Computed values

BEEF-vdW predicts that a neutral missing Te atom (VTe) (site 6 of 7) in ordered ZnS0.125Te0.875 in R3m (48-atom supercell, elemental reference states) (remark: doubtful: it includes the strain energy of another functional's geometry) has an energy of formation of 2.47 eV.
HSE predicts that the (100) surface of Ba2SrGe6 in Immm (4.7 Å film) has a theoretical band gap Eg of 0.95 eV.
HSE predicts that a RhCoZnSn(110) slab in F-43m (6.4 Å slab) (remark: doubtful) has a spin polarization around the Fermi energy of 22.08 %.
AM05 gives Pt2Sn3 in P63/mmc a density of states N(E) averaged over approximately EF ± 0.4 eV of 0.339 states/eV per atom.
r²SCAN gives the neutral H interstitial (H_i) in MgPd14In in P4/mmm (32 atoms/cell) a largest displacement of a host atom of 0.023 Å.
rVV10 predicts that a neutral Ta-on-Mo antisite (TaMo) (next to 6 Se) in Ta2Mo2Se5Te3 in P3m1 (36 atoms/cell) (remark: doubtful) has a net magnetic moment of the simulation cell (spin only) of 0.000 μB.
r²SCAN predicts that a neutral Ta vacancy (site 1 of 3) in Ta4NbV3C8 in Pmm2 (32-atom cell, from the pure elements) has an energy of formation of 4.38 eV.
GGA-PBEsol predicts that a (010)-oriented film of NiV2Se4 (ca. 8 Å thick, outermost selenium exchanged for sulfur) has a density of states N(E) averaged over approximately EF ± 0.2 eV of 0.647 states/eV per atom, a spin polarization around the Fermi energy of 10.70 % and a maximum local spin moment of 1.178 μB.
r²SCAN gives the (010) surface of AgZnGaS3 in Cm (9.5 Å film) an ionization potential (IP) of 6.11 eV.
MACE-MPA-0+D3(BJ) (machine-learned potential) predicts that Y2Ag2S2TeSe in P1 has a shear sound speed (polycrystalline) of 2.128 km/s and an elastic-constant Debye temperature TD of 247.4 K.
GGA-PBEsol gives BaMgBi2O5 in Immm a conduction-band effective mass of 0.33 m0.
GGA-PBEsol predicts that a BeZnSe2(100) slab in Pmn21 (9.5 Å slab) has an ionization potential (IP) of 5.83 eV.
PET-OMAD-S (machine-learned potential) gives a neutral Au vacancy in RhPt6Au in P4/mmm (32-atom cell, from the pure elements) an energy of formation of 0.82 eV.
vdW-DF gives an YBO2Se(100) slab in Cmc21 (11.2 Å slab) an ionization potential (IP) of 5.22 eV.
HSEsol gives a Mn2Ag2AlS6(110) slab in C2/m (9.7 Å slab) a maximum local spin moment of 3.647 μB.
HSE predicts that a Cu dopant on a Ge site (CuGe) in BaGa2Ge2 in P-3m1 (25% Cu substitution) has a density of states N(E) averaged over approximately EF ± 0.4 eV of 0.316 states/eV per atom.